First-principles data

Sb2Se2Te [R3m, no. 160]
functional: GW (G0W0@r2SCAN)
calculated least direct gap: 0.61 eV
quasiparticle weight at valence top: 0.76
quasiparticle weight at conduction bottom: 0.77
calculated band gap with spin-orbit coupling: 0.28 eV
calculated least direct gap with spin-orbit coupling: 0.28 eV

C20H16N6O8S2 [P-1]
functional: HSE06
calculated least direct gap: 2.25 eV
calculated band gap with spin-orbit coupling: 2.25 eV

I6In2NaTi [P1, no. 1]
functional: r2SCAN+U+rVV10
calculated least direct gap: 1.21 eV
calculated band gap with spin-orbit coupling: 1.08 eV

F8H2IrK2 [P21/c, no. 14]
functional: HSE06
calculated least direct gap: 2.44 eV

Ag2VO(P2O7) [P21/c]
functional: HSE06
calculated least direct gap: 3.68 eV

C4H9ClO2S [P21/c, no. 14]
functional: HSE06
calculated least direct gap: 6.10 eV
calculated band gap with spin-orbit coupling: 6.09 eV

C24H32CoN10O10 [P-1, no. 2]
functional: HSE06
calculated least direct gap: 3.50 eV

calcium monosilicide [P212121, no. 19]
functional: HSE06
calculated least direct gap: 1.01 eV
calculated band gap with spin-orbit coupling: 0.82 eV

Sr3MnN4 [P1]
functional: HSE06
calculated least direct gap: 0.86 eV

Ca2Li3Se6U [C2/m, no. 12]
functional: r2SCAN
calculated least direct gap: 1.45 eV
calculated band gap with spin-orbit coupling: 1.24 eV

Cs2Am(AsO4)2 [I41/amd]
functional: HSE06
calculated least direct gap: 2.01 eV

arsenic mononitride [C2/m, no. 12]
functional: r2SCAN+rVV10
calculated least direct gap: 2.36 eV

Ag3InGa2Se6 [I-4]
functional: HSE06
calculated least direct gap: 1.26 eV
calculated band gap with spin-orbit coupling: 1.22 eV

C10H12O3 [P21, no. 4]
functional: r2SCAN+rVV10
calculated least direct gap: 4.23 eV

B5CdO10Rb3 [P21/c, no. 14]
functional: HSE06
calculated least direct gap: 5.55 eV
calculated band gap with spin-orbit coupling: 5.49 eV

Hg2Rb2SeTe2 [C2/m, no. 12]
functional: HSE06
calculated least direct gap: 1.37 eV
calculated band gap with spin-orbit coupling: 0.91 eV
calculated least direct gap with spin-orbit coupling: 1.18 eV